Simulation summary

When PtSrSi4O10 [P4/ncc] is calculated with HSE06, the net moment is 0.00 μB per atom.

When Sr3BaN2Br2 [R-3m] is calculated with r2SCAN, the density is 4.71 g/cm³, the energy above competing phases is 26 meV/atom and the cohesive energy is 3.93 eV/atom.

When BiLaPbO6 [P312] is calculated with HSE06, the calculated least direct gap is 3.15 eV.

We ran r²SCAN+rVV10 on W3ZrSr2Ba2O6N6 [R-3m] and found that its energy of formation is -2.13 eV per atom.

When X2-Y2SiO5 [C2/c] is calculated with r2SCAN, the net moment is 0.00 μB per atom.

We ran r2SCAN on V2TiN3 [Immm] and found that its largest atomic moment is 1.30 μB, its magnetisation is 0.00 T, its size of the spin polarisation at Fermi level is 0.00 % and its lead of parallel spins over the best other order is -200 meV per magnetic atom.

We ran r2SCAN on a neutral vacancy on the titanium sublattice in AlRu6Ti3Si2 [Fddd] (Ti-rich regime) and found that its defect formation energy is 4.78 eV.

When Cu2SiTe3 (cubic or tetragonal) is measured, the density is 5.69 g/cm³ (X-ray density, X-ray diffraction). We ran HSE06 on Cu2SiTe3 [Cc] and found that its calculated least direct gap is 1.06 eV, its calculated band gap with spin-orbit coupling is 0.82 eV, its density is 5.66 g/cm³ and its energy above competing phases is -5 meV/atom.